Within transition-state theory on r²SCAN+rVV10, the reaction W(CO)6 → W(CO)5* + CO* at a full inhibitor layer of butanethiol (bound by BuSH → C4H9S* + ½ H2; 5.6 per nm²), less one molecule per cell, on pristine TiN(100) (1.78 nm² supercell, gas pressure 10 Pa) (remark: not checked against measurements; a structure isn't fully relaxed; an unconfirmed saddle; the reference layer relaxed to a lower form; with estimated vibrations) is found to have an Arrhenius parameter E<sub>a</sub> for the rate constant from the adsorbed state at 250 °C of 2.78 eV, a log₁₀ of the Arrhenius prefactor for the surface reaction starting from the adsorbed state, in s⁻¹, at 250 °C of 10.8, a log k (base 10, k in s⁻¹) for the surface reaction from the adsorbed state at 250 °C of -16.0 and a log10 of the forward turnover frequency in s⁻¹ at 250 °C, neglecting the reverse reaction of -25.0.

Within transition-state theory on r²SCAN+rVV10, the etch step (*NH)(*O)2SiF + HF(g) + HF(g) → (*NH)(*O)SiF2 + *OH + HF(g) (HF breaking the Si-O back bond, with a second HF as the proton's relay; NH in place of one of the site's O neighbours) on α-cristobalite SiO<sub>2</sub>(101) at a single-silanol coverage of 4.9 groups/nm² (1.63 nm² surface cell) (remark: this method missed its lab check on barriers; a higher saddle may lie on the way) is found to have a log10 k (k in s⁻¹, reaction from the adsorbed state, 25 °C) of -11.6, a log10 k (k in s⁻¹, reaction from the adsorbed state, 250 °C) of -1.7 and a log10 k (k in s⁻¹, reaction from the adsorbed state, 600 °C) of 3.5.

Within DFT-LDA, wurtzite-type AlN with magnesium substituted on 25% and tantalum on 12.5% of the cation sites ((0001) thin film under -3% biaxial strain, one quasirandom Al<sub>30</sub>Mg<sub>12</sub>Ta<sub>6</sub>N<sub>48</sub> supercell) (remark: not checked against measurements) is found to have a v<sub>L</sub> along c at constant D of 8.36 km s⁻¹.

An O atom (of a hydroxyl; neighbours Zn at 1.96 Å (which has 4 O), Zn at 2.28 Å (5 O), In at 2.53 Å (6 O); H at 0.968 Å; 0.97 Å from the defect) at interstitial H (charge -1; as a hydroxyl; nearest metals Zn at 2.5 Å, In at 2.6 Å, Ga at 2.6 Å, Zn at 2.6 Å and Zn at 2.7 Å) in amorphous multicomponent oxide with In, Ga and Zn cations in a mole ratio of 2:1:2 was studied in HSE06 ΔSCF on r²SCAN geometries (remark: a learned potential made the glass; it may ionize in a larger cell; metals trap two of the electrons, and in HSE06 such forms are almost never as stable as charge +1; without the cell's charged background, about 0.2 eV higher per unit of positive charge), where its O 1s XPS binding energy shift vs. the mean over O atoms in the defect-free film equals 0.43 eV.

Ca2Pd3Ge (R-3m) was studied in r²SCAN + Boltzmann transport (remark: this method missed its lab check), where its a-axis electron mean free path at 295 K, ρλ/ρ<sub>ph</sub> equals 15.6 nm, its c-axis electron mean free path at 295 K, ρλ/ρ<sub>ph</sub> equals 15.7 nm, its current-weighted electron mean free path along the a axis at 295 K equals 17.0 nm and its electron mean free path along [001], weighted by contribution to the current, at 295 K equals 16.9 nm.

Within transition-state theory on HSE06//r²SCAN+rVV10 with r²SCAN+rVV10's prefactor, a single H adatom on uncoated GaN(10-10) (remark: the same calculation in r2SCAN+rVV10 missed its lab check on barriers) is found to have a rate constant k<sub>hop</sub>(25 °C) per path, second easiest direction of 2.8e-30 s⁻¹, a rate constant k<sub>hop</sub>(100 °C) per path, second easiest direction of 1.2e-21 s⁻¹, a rate constant k<sub>hop</sub>(250 °C) per path, second easiest direction of 8.4e-12 s⁻¹ and a rate constant k<sub>hop</sub>(400 °C) per path, second easiest direction of 2.6e-06 s⁻¹.

Within scalar-relativistic MP2, an isolated pair of neutral P and Rh atoms (lowest electronic state found, head-on collision, by centre-of-mass energy) (remark: not checked against measurements; far from CCSD(T), as second order isn't enough) is found to have a r<sub>min</sub>(E = 1 eV) of 1.540 angstrom and a r<sub>min</sub>(E = 3 eV) of 1.494 angstrom.

Off-center N on Si's site in Ta2Si (I4/mcm) was studied in GGA-PBEsol (remark: not checked against measurements), where its E<sub>f</sub> − E<sub>f</sub>,min for N sites, Ta-rich limit bounded by zero native defect formation energy equals 0.00 eV, its E<sub>f</sub> − E<sub>f</sub>,min for N sites, Si-rich limit bounded by zero native defect formation energy equals 3.39 eV and its formation energy above that of the most favorable N site, for chemical potentials at the middle of their allowed range equals 1.45 eV.

Within DD-r²SCAN, Pb on Hf's site in monoclinic HfO2 (P21/c) (in its lowest form at each charge) (remark: the supercell may bias an open shell's anisotropy; not checked against measurements) is found to have a P<sub>min</sub> (q = +1, E<sub>F</sub> at VBM), lowest principal value of the elastic dipole tensor P<sub>ij</sub> (P > 0 for expansion) of 2.6 eV, a P<sub>2</sub> (principal elastic dipole components ordered P<sub>1</sub> ≤ P<sub>2</sub> ≤ P<sub>3</sub>, positive = expansive), q = +1, E<sub>F</sub> = E<sub>VBM</sub> of 7.8 eV and an elastic dipole tensor, max. principal value (q = +1, E<sub>F</sub> at VBM, > 0 for expansion) of 11.0 eV.

Sm-doped m-HfO<sub>2</sub> (P21/c), 6.25 cat% Sm, with 1.56% compensating O vacancies (fully relaxed, single Hf<sub>30</sub>Sm<sub>2</sub>O<sub>63</sub> SQS) was studied in HSE, where its orientationally averaged static dielectric constant, clamped cell equals 17.0, its ε<sub>min</sub>^S (static, smallest principal value) equals 14.7, its median principal value of the static relative permittivity tensor, constant strain equals 17.4 and its maximum principal value of the clamped static dielectric tensor (constant strain) equals 19.0.

An O atom (bonded to 2 In and 1 Ga; 3.14 Å from the defect) at interstitial H (charge +1; as a hydroxyl; nearest metals Ga at 2.6 Å, In at 2.6 Å, In at 2.6 Å, In at 3.0 Å and Zn at 3.2 Å) in amorphous In-Ga-Zn oxide (In:Ga:Zn = 3:1:1) was studied in LAK on r²SCAN geometries (remark: such values missed their lab check; a learned potential made the glass), where its ¹⁷O quadrupolar coupling constant C_Q equals 4.74 MHz.

Within B2GP-PLYP-D3(BJ)//ωB97X-D3(BJ), TaH(g) + e⁻ → Ta⁻(g) + H(g) (remark: not checked against measurements; includes a large, rough spin-orbit shift; a ground state's spin is unsure; an atom's spin-orbit lowering may be too small) is found to have a 0 K thermochemical limit for the reaction of 2.48 eV.

Within LAK + Boltzmann transport with a constant relaxation time, orthorhombic YGe<sub>3</sub> (Cmcm, orthorhombic) (crystal structure from r2SCAN, cell edges c, a, b in order of increasing length) (remark: the same calculation in r2SCAN missed its lab check on Hall coefficients for a constant mean free path; so anisotropic that a polycrystal's value can lie far from the mean) is found to have an initial slope dρ_H/dB of the ordinary Hall resistivity for B ∥ a at 295 K (negative if electron-like) of -1.82 ×10⁻¹⁰ m³/C, a 295 K ordinary Hall coeff. (low field, B along b, − for electrons, + for holes) of 0.653 ×10⁻¹⁰ m³/C, a low-field ordinary R<sub>H</sub> (295 K, H ∥ c) of 1.46 ×10⁻¹⁰ m³/C and an orientationally averaged weak-field ordinary Hall coefficient at 295 K of 0.099 ×10⁻¹⁰ m³/C.

The reaction Hf(NMe2)4 → C8H23HfN4* + H* (by C-H scission; Hf(NMe2)4 = tetrakis(dimethylamido)hafnium) at a full inhibitor layer of CF3COOH (bound by CF3COOH → C2OF3* + O* + ½ H2; 3.4 per nm²) on W(110) (clean surface) (1.48 nm² supercell) was studied in r²SCAN+rVV10 (remark: not checked against measurements; from a constrained structure, not a true saddle), where its transition-state energy relative to the separated reactants equals -1.58 eV and its ΔE‡ shift of the TS level by the inhibitor (inhibited − uninhibited, best site on each) equals 2.04 eV.

Within r²SCAN, GaAs (F-43m) at a substitutional N doping level of 6.9×10²⁰ cm⁻³ (As-site dopant fraction x = 3.12%) (neutral dopants in a periodic supercell, undoped r2SCAN lattice parameters, without SOC) (remark: not checked against measurements) is found to have a VBM energy of the doped crystal relative to the pristine VBM, after alignment at the host cores of -0.037 eV, a Bloch character retained by the valence band edge of 95 %, a N contribution to the valence band maximum of 1.4 %, a shift of the conduction band minimum on doping, referenced to the host atomic cores of -0.566 eV, a conduction-band-edge spectral weight after doping of 58 % and a nitrogen character of the conduction band edge of 5.4 %.

the aqueous oxidation of the Si-Si bond of Si(OH)3-SiH2BH3⁻ (a cluster model of boron-doped silicon) by peracetic acid (3 further explicit waters, etchant at 1 mol/L, one-step oxidation) was studied in ωB97M-V/C-PCM//B3LYP-D4 (remark: this method missed its lab check), where its relative Gibbs energy of the pre-reactive complex (25 °C, separated reactants as zero) equals 13.3 kJ/mol, its Gibbs energy of the transition state relative to the separated reactants (2 Si-O bonds form, Si-Si breaks, O-O breaks and 2 H transfers, 25 °C) equals 96.6 kJ/mol and its ΔG(separated reactants → product complex) at 25 °C equals -541.4 kJ/mol.